{"compound": "Al1 Ca4 Cd1 Pt4", "space_group": "Pmmm", "system": "SL with (m, n) = (1, 1)", "method": "r2SCAN-L", "remark": "doubtful: it includes the strain energy of another functional's geometry", "formation energy from the elements [eV per atom]": -0.93}
{"compound": "TaSi2", "space_group": "I4/mmm", "measured": "TaSi2 (hexagonal, P6222): formation enthalpy = -119.3 kJ/mol", "method": "r²SCAN", "formation energy from the elements [eV per atom]": -0.36}